{"compound": "BaCuSnO4", "space_group": "I4mm", "system": "at 2.5 GPa", "method": "PBEsol", "volumetric strain [%]": -1.859}
{"compound": "InGaSe2", "space_group": "R3m", "system": "at 6 GPa", "method": "r2SCAN+D3(BJ)", "volumetric strain [%]": -12.57}
{"compound": "Ti2PbBaO6", "space_group": "P4/mmm, no. 123", "system": "at 5 GPa", "method": "PBEsol", "volumetric strain [%]": -2.521}
{"compound": "ZrFe2SrO6", "space_group": "P4/mmm, no. 123", "system": "at 12 GPa", "method": "PBEsol", "volumetric strain [%]": -5.731}
{"compound": "4H-SiC", "system": "at 15 GPa", "method": "PBE", "volumetric strain [%]": -6.049}
{"compound": "CuCa2SbO4", "space_group": "P4/mmm, no. 123", "system": "at 5 GPa", "method": "PBE", "volumetric strain [%]": -5.371}
{"compound": "In2SbF", "space_group": "P-6m2, no. 187", "system": "at 2 GPa", "method": "rev-vdW-DF2", "volumetric strain [%]": -6.501}
{"compound": "ordered PbS0.5Se0.5", "space_group": "P4/mmm, no. 123", "system": "at 2 GPa", "method": "r2SCAN", "volumetric strain [%]": -3.367}
{"compound": "GeSi2N4", "space_group": "R3m", "system": "at 2.5 GPa", "method": "LDA", "volumetric strain [%]": -0.835}
{"compound": "LiCuPbN2", "space_group": "P-4m2", "system": "at 8 GPa", "method": "PBEsol", "volumetric strain [%]": -6.639}
{"compound": "ZrHfIn2Si2", "space_group": "P-3m1, no. 164", "system": "at 4 GPa", "method": "PBE", "volumetric strain [%]": -3.710}
{"compound": "V2PbBaSe6", "space_group": "P-6m2, no. 187", "system": "at 4 GPa", "method": "PBE", "volumetric strain [%]": -7.749}
{"compound": "TiSnBa2O6", "space_group": "P4/mmm, no. 123", "system": "at 16 GPa", "method": "PBE", "volumetric strain [%]": -8.471}
{"compound": "SnPbSeTe", "space_group": "P4/mmm, no. 123", "system": "at 1 GPa", "method": "LDA", "volumetric strain [%]": -1.788}
{"compound": "ZnGeNAs", "space_group": "P3m1, no. 156", "system": "at 7.5 GPa", "method": "PBE", "volumetric strain [%]": -7.806}
{"compound": "ilmenite-type ZnGeO3", "space_group": "R-3", "system": "at 4.5 GPa", "method": "PBEsol", "volumetric strain [%]": -2.288}
{"compound": "ordered Hf0.2Ti0.8N", "space_group": "Immm, no. 71", "system": "at 16 GPa", "method": "PBE", "volumetric strain [%]": -5.191}
{"compound": "Mo2W5N7", "space_group": "P-6m2, no. 187", "system": "at 2 GPa", "method": "r2SCAN", "volumetric strain [%]": -0.524}
{"compound": "Hf2ScNaO6", "space_group": "Pmm2, no. 25", "system": "at 1.5 GPa", "method": "PBEsol", "volumetric strain [%]": -1.041}
{"compound": "AlGaNP", "space_group": "P3m1, no. 156", "system": "at 3 GPa", "method": "PBEsol", "volumetric strain [%]": -2.568}
{"compound": "rhombohedral Bi2Se3", "system": "at 6 GPa", "method": "PBE+D3(BJ)", "volumetric strain [%]": -9.865}
{"compound": "MoW2VS8", "space_group": "P3m1, no. 156", "system": "at 2 GPa", "method": "PBE+D3(BJ)", "volumetric strain [%]": -3.368}
{"compound": "Sn4Si4C5Ge3", "space_group": "P3m1, no. 156", "system": "at 1.5 GPa", "method": "rev-vdW-DF2", "volumetric strain [%]": -1.836}
{"compound": "Sn5MgO6", "space_group": "P4mm", "system": "at 8 GPa", "method": "r2SCAN+D3(BJ)", "volumetric strain [%]": -14.78}